Task: estimate the GGA-PBEsol result for chalcopyrite GaAgTe2 (-2.25% uniaxial strain along [110]).
Answer: strain energy per atom 2.502 meV per atom and uniaxial normal stress (compression negative) -1.194 GPa

Task: estimate the PET-OMAD-S (machine-learned potential) result for Ta4Ti (No. 166) (-2.4% biaxial strain in the (0001) plane).
Answer: strain energy per atom 9.766 meV per atom and average in-plane stress (tensile positive) -3.927 GPa

Q: What does rev-vdW-DF2 give for KNa2Au3P2 (R-3m) (+3% shear strain between [1-100] and [0001])?
A: The strain energy per atom is 0.941 meV per atom and the τ is 0.506 GPa.

Task: estimate the r²SCAN result for MgCdZn2O4 (Cmmm) (+0.75% shear strain between [010] and [001]).
Answer: strain energy per atom -0.007 meV per atom and τ -0.001 GPa

Task: estimate the WC result for Ga2Ru (No. 70) (+2.25% biaxial strain in the (001) plane).
Answer: strain energy per atom 12.21 meV per atom and average in-plane stress (tensile positive) 5.912 GPa

Q: What does GGA-PBEsol give for 2H-Si (+1% biaxial strain in the (11-20) plane)?
A: The strain energy per atom is 2.640 meV per atom and the average in-plane stress (tensile positive) is 2.088 GPa.

Q: What does DFT-LDA give for Bi2STeCl2 (No. 156) (+1% uniaxial strain along [0001])?
A: The strain energy per atom is 0.112 meV per atom and the uniaxial normal stress (compression negative) is 0.195 GPa.

Task: estimate the GGA-PBEsol result for ZnCa4O5 (No. 79) (+3.6% shear strain between [001] and [110]).
Answer: strain energy per atom 3.680 meV per atom and τ 2.554 GPa

Q: What does GGA-PBEsol give for Al2GaP3 (No. 156) (-1.2% biaxial strain in the (0001) plane)?
A: The strain energy per atom is 3.655 meV per atom and the average in-plane stress (tensile positive) is -2.366 GPa.

Q: What does r²SCAN give for SiN2 (Pa-3) (+1% uniaxial strain along [111])?
A: The strain energy per atom is 1.986 meV per atom and the uniaxial normal stress (compression negative) is 8.684 GPa.

Task: estimate the r²SCAN result for NaSr2AcTe2Se2 (P2/m) (+3% uniaxial strain along [010]).
Answer: strain energy per atom 5.567 meV per atom and uniaxial normal stress (compression negative) 1.750 GPa

Task: estimate the GGA-PBEsol result for KCdSbCl6 (P312) (-3% biaxial strain in the (0001) plane, other dimensions held).
Answer: strain energy per atom 8.896 meV per atom and average in-plane stress (tensile positive) -1.662 GPa